Calculated properties

According to DFT (r2SCAN), MgAgCl3 (magnesium silver chloride) (R-3) (+1.5% (0001) biaxial strain) has a static dielectric constant of 8.7.
At the DFT (PBEsol) level, CsSnTe2S (P1) (remark: doubtful) shows a static dielectric constant of 17.5.
At the DFT (PBEsol) level, InGaSSe2 (Cc) (remark: doubtful) shows a static dielectric constant of 12.3.
According to DFT (r2SCAN), Cs2CaBrClI2 (Immm) has a static dielectric constant of 6.4.
At the DFT (PBEsol) level, Ca2H2O2ClBr (P3m1) shows a static dielectric constant of 7.5.
According to DFT (LDA), Mg5S4Te (I-4m2) has a static dielectric constant of 7.1.
At the DFT (r2SCAN) level, Sn2TaNbO7 (tin tantalum niobium oxide) (Cm) (+3% [001] uniaxial strain) shows a static dielectric constant of 27.4.
According to DFT (r2SCAN), Ge2N2O (Cmc21) (under uniaxial strain of +3% in the [010] direction, other dimensions fixed) has a static dielectric constant of 7.2.
According to DFT (PBEsol), MgBeGe2As4 (I-4) (remark: doubtful) has a static dielectric constant of 15.3.
At the SG4 level, CsRbLi2Te2 (P4mm) shows a static dielectric constant of 8.7.
At the DFT (r2SCAN) level, MgZn3W4O16 (magnesium zinc tungsten oxide) (P2) shows a static dielectric constant of 16.7.
According to DFT (r2SCAN), Zn3CdSTe3 (Cm) has a static dielectric constant of 10.6.
According to DFT (PBEsol), Be2PAt (I-42d) (remark: doubtful) has a static dielectric constant of 11.5.
According to DFT (PBEsol), KHClI (Pm) (at a pressure of 8 GPa) has a static dielectric constant of 8.2.
At the DFT (PBEsol) level, CsLiTeBr6 (P312) shows a static dielectric constant of 8.7.
According to DFT (PBEsol), NaAg2ScCl6 (sodium silver scandium chloride) (R-3) (under uniaxial strain of +2% in the [1-100] direction, other dimensions fixed) has a static dielectric constant of 10.4.